Simulation summary

Compound  Case  Functional  Remark  Largest change in ruthenium-carbon bond length on adsorption [angstrom]  Largest change in C–C bond distance upon adsorption [angstrom]  Largest change in carbon-hydrogen bond length on adsorption [angstrom]
Ru(η5-C5H5)2 adsorbed on clean W(110)  coverage 0.88 per nm², intact  r²SCAN+rVV10  partly dissociated, with a bond stretched by over 18%  2.486  0.141  0.018